tetraphosphorus triselenide (P4Se3) (R-3m)
functional: vdW-DF
formation energy: 0.11 eV/atom